Computed values

Within BEEF-vdW (Quantum ESPRESSO), O2 on a monolayer of Rh on Pt(111), with oxygen at 3/8 ML, away from the pair is found to have an O2 dissociation barrier of 0.00 eV, an O2 dissociative adsorption energy E_ads of -3.13 eV and a work function of the surface before the arrival of O2 of 6.15 eV.